rev-vdW-DF2 predicts that the band of the bend of OH bonded to Si (mixed with the antisymmetric Si-O stretch of OH bonded to Si; the 3rd highest in wavenumber of 3 such; one mode per cell) at the reacting site after the step (O)2Hf(NEtMe)2* + H2O → (O)2Hf(NEtMe)(OH)* + HNEtMe (earlier: Hf(NEtMe)4 binds at O-H and loses NEtMe as HNEtMe, then the grafted group loses NEtMe as HNEtMe to another O-H) on amorphous SiO2 surface model (OH coverage = 4.1 nm⁻²) (1.5 nm² cell) (remark: such values missed their lab check in r2SCAN+rVV10; one small patch, and a learned potential made the glass; the product may have lower forms) has a harmonic vibrational wavenumber ν̃ of 831 cm-1.